Simulation summary

Crystal	Symmetry	Case	Method	Remark	Formation energy per atom [eV atom⁻¹]
rhombohedral SbAt₃	R3̄, rhombohedral	nanosheet, 1-layer	PET-MAD-S 1.6+D3(BJ) (machine-learned potential)	-	-0.3
hexagonal SrAs₂O₆	P6₃/mcm, hexagonal	-	MACE-MPA-0 (machine-learned potential)	-	-1.9
cubic V-Pd compound VPd₃	Pm3̄m, cubic	-	LDA	-	-0.2
rhombohedral Ti₂Fe₃Sb₂ (titanium iron antimonide)	R3m, rhombohedral	-	r²SCAN+rVV10	doubtful: it includes the strain energy of another functional's geometry	-0.3